DFT results

We ran PBEsol on monoclinic In8AlGaAs10 (Cm, monoclinic) and found that its mixing enthalpy with respect to Imm2 In4AlAs5 and Imm2 In4GaAs5 is 0.221 meV/atom.